DFT results

DFT (r2SCAN) run on rhombohedral ThZr₂Co₉ in R3̄m, No. 166 finished: elongation of the Wulff shape = 1.05, equilibrium crystal shape (ECS) flatness = 1, fractional area of the dominant set of symmetry-equivalent faces on the Wulff polyhedron = 28 %, area-averaged γ of the equilibrium crystal shape (ECS) = 2.09 J/m^2, energy of formation of a 5 nm nanocrystal = 0.085 eV/atom, sphericity of the Wulff shape = 0.97
DFT (r2SCAN) run on LiMgCuAl in F-43m finished: crystallographic density D_x = 3.35 g/cm3, crystal binding energy relative to isolated atoms = 2.79 eV/atom, N(E_F) = 0.231 per eV per atom
DFT (r2SCAN) run on tetragonal Th₄SbTe₃ in P4/mmm, No. 123, (104) surface plane (remark: on (104), with the saddle 0.39 eV below the gas) finished: r²SCAN barrier height E_b for dissociative chemisorption of gaseous NH₃ = 0.00 eV
r²SCAN+U run on Fe3CrV4O16 in P2/m finished: largest atom-resolved magnetic moment = 4.00 μB, μ_0M_s = 0.08 T, energy of the lowest non-ferromagnetic order relative to the ferromagnetic state = -20 meV per magnetic atom
DFT (r2SCAN) run on Ca2BeN2 in P21/c, neutral Be vacancy finished: vacancy-induced Δμ_tot = 0.00 μB
an optimally tuned hybrid (PBE-based, with a spin-orbit correction) run on monoclinic Cd₃Se₂S in Cc, No. 9 finished: calculated lowest direct band gap minus fundamental band gap from the optimally tuned hybrid = 0.00 eV
DFT (r2SCAN) run on kesterite Ag₂ZnSiSe₄ finished: r2SCAN-calculated ε_inf = 7.05
DFT (r2SCAN) run on tetragonal GdV₂O₄ in I4₁/amd, No. 141 finished: crystallographic density D_x = 6.71 g/cm3, decomposition energy (negative if stable) = 53 meV atom⁻¹, crystal binding energy relative to isolated atoms = 6.45 eV/atom, N(E_F) = 0.10 per eV per atom